Computed values

Formula  Space group  Functional  Enthalpy of formation [eV per atom]  lab value
InAl3BN5  P21  HSE06  -0.99  -
CeCmO4  I41/amd, tetragonal  r²SCAN  -3.36  -
Sc5O2N3  C2/m, monoclinic  r²SCAN  -2.67  -
Na3Al14Ge2  I4/mmm, tetragonal  r2SCAN+rVV10  -0.03  -
Ca6ZrO8  Fm-3m, cubic  r²SCAN  -3.33  -
Mn5GaB2  I4/mcm, tetragonal  r²SCAN  -0.23  -
V4GaSiC2  P-6m2, hexagonal  r²SCAN  -0.58  -
Pb2UO5  P2/c  HSE06+D3  -2.14  -
TiVMoN3  P-6, hexagonal  r²SCAN  -1.22  -
Y4RhSe3  I-43m, cubic  r²SCAN  -1.77  -
NiFe2O4  I-42d, tetragonal  r²SCAN  -1.60  NiFe2O4 (trevorite, Fd-3m): formation enthalpy = -1070.5 kJ/mol (298 K)
Li2Zr3Sn3N  P63/mcm  r²SCAN  -0.81  -
Al2VO5  Cmcm, orthorhombic  HSE06  -2.92  -
WOsB4  Pmmn, orthorhombic  r²SCAN  -0.35  -
Mn7O8  Fm-3m  r2SCAN+U  -1.97  -
Pb12Ti11RuO35F  Fmm2, orthorhombic  r²SCAN  -2.44  -